aqueous cleavage of the In-O bond of In(OH)2(H2O)-OSn(OH)3 (a cluster model of an oxide of In, Ga, Zn or Sn, such as IGZO or ITO) by H2O2 (keeping its O-O bond), 1 M etchant, 3 extra explicit solvent waters, competing path to the lowest found, bond from metal to incoming group forms first | ωB97M-V/C-PCM//B3LYP-D4 (remark: this method missed its lab check; the metal has fewer neighbors than in many solids, so may react far more easily than its film; the metal may hold too few waters; ωB97M-V's barriers on metals are below measured ones; forms with a further bridge, which can be much lower, were left out) | Gibbs energy barrier at 25 °C (largest rise from the reactants or any minimum reached first) 61.4 kJ/mol
breaking by water, helped by H3PO4, of the Si-Si bond of an edge SiHF-Si on a ten-atom silicon cage capped with H (a (100)-face cluster model of silicon), in aqueous solution, 1 M etchant, 3 more waters treated explicitly, associative channel, distinct from the lowest-lying path found | r²SCAN-D4/SMD//B3LYP-D4 (remark: this method missed its lab check) | Gibbs energy barrier at 25 °C (largest rise from the reactants or any minimum reached first) 98.6 kJ/mol
the aqueous cleavage of the Si-Si bond of Si(NH2)3-SiH3 (a cluster model of silicon-rich nitride) by F⁻, 3 further explicit waters, etchant at 1 mol/L, associative path | ωB97M-V/C-PCM//B3LYP-D4 (remark: this method missed its lab check) | Gibbs energy barrier at 25 °C (largest rise from the reactants or any minimum reached first) 62.0 kJ/mol | log10 of the Eyring rate per bond in s⁻¹ (25 °C, 1 mol/L of etchant) 1.9
reaction of GeH3–SiH3 (model compound for SiGe) with HF and the H3O⁺ ion that cleaves the Ge–Si linkage in water, 3 further explicit waters, etchant at 1 mol/L, its parts already together, an alternative to the lowest path found, dissociative path | PBE0-D3(BJ)/SMD//B3LYP-D4 (remark: this method missed its lab check; rough, as a constrained structure stands in for a saddle; ωB97M-V's barriers for Ge and SiGe are far above those from measured etch rates) | Gibbs energy barrier at 25 °C (largest rise from the reactants or any minimum reached first) 190.2 kJ/mol
the aqueous cleavage of the In-P bond of InCl2(H2O)-PH2 (a cluster model of InP) by acid hydrolysis with H3O⁺, 3 further explicit waters, etchant at 1 mol/L, hydrolysis | r²SCAN-D4/SMD//B3LYP-D4 (remark: this method missed its lab check; the metal has fewer neighbors than in many solids, so may react far more easily than its film; the metal may hold too few waters; ωB97M-V's barriers on metals are below measured ones) | Gibbs energy barrier at 25 °C (largest rise from the reactants or any minimum reached first) 51.9 kJ/mol | log10 of the Eyring rate per bond in s⁻¹ (25 °C, 1 mol/L of etchant) 3.7
Zn–Se bond cleavage in Zn(OH)(H2O)2-SeH (a cluster model of ZnSe) by OH⁻ in aqueous solution, microsolvated by 3 additional H2O, c(etchant) = 1 mol/L, bond hydrolysis | PBE0-D3(BJ)/SMD//B3LYP-D4 (remark: this method missed its lab check; the metal has fewer neighbors than in many solids, so may react far more easily than its film; the metal may hold too few waters; ωB97M-V's barriers on metals are below measured ones) | Gibbs energy barrier at 25 °C (largest rise from the reactants or any minimum reached first) 46.8 kJ/mol | log10 of the Eyring rate per bond in s⁻¹ (25 °C, 1 mol/L of etchant) 4.6
aqueous oxidation of the Si-B bond of SiH2(OH)-BH3⁻ (a cluster model of boron-doped silicon) by H2O2 with F⁻, one-step oxidation mechanism, with 3 additional explicit waters, etchant as a preformed complex at 1 M | DLPNO-CCSD(T)/CBS//B3LYP-D4 plus ωB97M-V/SMD solvation (remark: this method missed its lab check; continuum solvation is poor at so high a charge) | Gibbs energy barrier at 25 °C (largest rise from the reactants or any minimum reached first) 133.8 kJ/mol | log10 of the Eyring rate per bond in s⁻¹ (25 °C, 1 mol/L of preassociated etchant) -10.6
F⁻-induced Hf–O bond scission in the HfO2 model cluster Hf(OH)3-OHf(OH)3 in water, 4 additional explicit H₂O, etchant at 1 mol L⁻¹, path starting with binding of the new group at the metal center | ωB97M-V/C-PCM//B3LYP-D4 (remark: this method missed its lab check; the metal has fewer neighbors than in many solids, so may react far more easily than its film; the metal may hold too few waters; ωB97M-V's barriers on metals are below measured ones; forms with a further bridge, which can be much lower, were left out) | Gibbs energy barrier at 25 °C (largest rise from the reactants or any minimum reached first) 57.2 kJ/mol | log10 of the Eyring rate per bond in s⁻¹ (25 °C, 1 mol/L of etchant) 2.8
Sn(OH)3–OGa(OH)2(H2O) cluster model of an oxide of In, Ga, Zn or Sn (cf. IGZO, ITO) with its Sn–O bond cleaved by HF2⁻ in aqueous solution, 3 additional explicit H₂O, etchant at 1 mol L⁻¹, path starting with binding of the new group at the metal center | LC-ωPBE-D3(BJ)/SMD//B3LYP-D4 (remark: this method missed its lab check; the metal has fewer neighbors than in many solids, so may react far more easily than its film; the metal may hold too few waters; ωB97M-V's barriers on metals are below measured ones; forms with a further bridge, which can be much lower, were left out) | Gibbs energy barrier at 25 °C (largest rise from the reactants or any minimum reached first) 37.7 kJ/mol | log10 of the Eyring rate per bond in s⁻¹ (25 °C, 1 mol/L of etchant) 6.2
the aqueous cleavage of the Ge-Si bond of GeH3-SiH3 (a cluster model of SiGe) by water (helped by H3PO4), 3 further explicit waters, etchant at 1 mol/L, direct path with no adduct | PBE0-D3(BJ)/SMD//B3LYP-D4 (remark: this method missed its lab check; ωB97M-V's barriers for Ge and SiGe are far above those from measured etch rates) | Gibbs energy barrier at 25 °C (largest rise from the reactants or any minimum reached first) 185.2 kJ/mol | log10 of the Eyring rate per bond in s⁻¹ (25 °C, 1 mol/L of etchant) -19.6
Si nitride Si-N bond cleavage by H2PO4⁻ (Si(OH)3-NHSi(OH)3 cluster, aqueous phase), 3 additional explicit H₂O, etchant at 1 mol L⁻¹, associative reaction path | r²SCAN-D4/SMD//B3LYP-D4 (remark: this method missed its lab check; ωB97M-V's Si-N barriers are far below those from measured etch rates) | Gibbs energy barrier at 25 °C (largest rise from the reactants or any minimum reached first) 56.5 kJ/mol | log10 of the Eyring rate per bond in s⁻¹ (25 °C, 1 mol/L of etchant) 2.9
the aqueous cleavage of the Ge-O bond of Ge(OH)F2-OSiH3 (a cluster model of SiGe's oxide) by HF, 3 further explicit waters, etchant at 1 mol/L, an alternative to the lowest path found, associative path | ωB97M-V/C-PCM//B3LYP-D4 (remark: this method missed its lab check) | Gibbs energy barrier at 25 °C (largest rise from the reactants or any minimum reached first) 52.9 kJ/mol